Q: What does r2SCAN+SOC give for Fe3ZnAl4 (P4/mmm)?
A: The magnetic anisotropy constant is -0.39 MJ/m³ and the magnetic anisotropy energy is -0.086 meV per magnetic atom.

Task: estimate the r2SCAN+SOC result for Mg3CrI8 (C2/m).
Answer: magnetic anisotropy constant 0.051 MJ/m³ and magnetic anisotropy energy 0.13 meV per magnetic atom